First-principles data

When aluminum substituting for gallium together with added fluorine near the amorphous Al2O3/amorphous InGaZnO4 interface (distance from interface 1 into the amorphous InGaZnO4: 6.3 Å) is calculated with HISS (remark: one site in one model; shallow levels aren't counted), the stable charge with the Fermi level at the VBM of amorphous InGaZnO4 is 0.00 e and the stable charge with the Fermi level at the CBM of amorphous InGaZnO4 is -1 e.
When N_O with an additional F near the a-SiO2/a-InGaZnO4 interface, model 2 (distance from interface 1 into the amorphous InGaZnO4: 3.5 Å) is calculated with HSE06 (remark: one site in one model; shallow levels aren't counted; includes a wider rearrangement of the stack), the stable charge with the Fermi level at the VBM of amorphous InGaZnO4 is 4 e and the stable charge with the Fermi level at the CBM of amorphous InGaZnO4 is -2 e.